Within PW91, CuPt (P4/mmm) (remark: doubtful: it includes the strain energy of another functional's geometry) is found to have an energy of mixing from Pt and Cu in the Fm-3m structure of -125.5 meV/atom.